First-principles data

ordered Hf0.5Zr0.5O2 (Pc, no. 7), Vac_{Hf} defect, polar orthorhombic phase, Hf and Zr in alternate (001) planes, charge -1, spin 1/2, about C1 symmetry, nucleus: Zr with 7 O at 2.04 to 2.29 Å, 5.12 Å from the atom with the most spin / HSE (remark: the state is in doubt; the isotropic part is numerically unsure by about 3 MHz; the isotropic part lacks core polarization) / ⁹¹Zr isotropic hyperfine coupling constant: -0.40 MHz